| Formula | Space group | Method | Remark | TO phonon at Γ [cm⁻¹] | experiment |
|---|---|---|---|---|---|
| β-silver(I) molybdate | - | BLYP | the highest polar mode's | 732 | - |
| rock-salt calcium selenide | Fm$\bar{3}$m | PET-MAD, harmonic, on a structure that the potential relaxed and DFT didn't | - | 178 | zone-centre TO phonon 168 cm⁻¹ |
| ErPO4 | I41/amd | r2SCAN+D3 | the highest polar mode's | 1070 | - |
| tetragonal sodium thiophosphate | P$\bar{4}$2$_{1}$c | DFT-PBEsol | the highest polar mode's | 551 | - |
| YbPO4 | I41/amd | r2SCAN+D4 | the highest polar mode's | 1063 | - |
| monoclinic lithium trivanadate | P2$_{1}$/m | PBE0 | the highest polar mode's | 1099 | - |
| gamma-CuBr | F-43m | PBE+D3 | - | 140 | zone-centre TO phonon 125 cm⁻¹ (zincblende) |
| zinc-blende ZnS | F$\bar{4}$3m | rVV10 | - | 259 | zone-centre TO phonon 282 cm⁻¹ (zincblende) |
| perovskite KMgF3 | Pm-3m | r2SCAN+D3 | the highest polar mode's | 490 | - |
| B3 aluminum antimonide | - | RPBE | - | 299 | zone-centre TO phonon 38.7 meV (Raman scattering) |
| rock-salt niobium(IV) carbide | - | DFT (r2SCAN) | - | 511 | zone-centre TO phonon 17 THz, or 567 cm⁻¹ (zone-centre optical mode, TO and LO not distinguished) |
| eskolaite (chromic oxide) | - | r2SCAN+U, with HSE06's ε∞ | the highest polar mode's | 614 | - |
| delafossite copper gallium oxide | R$\bar{3}$m | PBE+D3 | the highest polar mode's | 607 | - |
| Na2Ti3O7 | P21/m | PBE0 | the highest polar mode's | 936 | - |
| rock-salt rubidium bromide | Fm$\bar{3}$m | rev-vdW-DF2 | - | 91.5 | zone-centre TO phonon 88 cm⁻¹ (infrared reflectivity oscillator fit) |
| tetragonal copper(II) metaarsenite | P4$_{2}$/mbc | BLYP | it relaxed far from the starting structure; the highest polar mode's | 695 | - |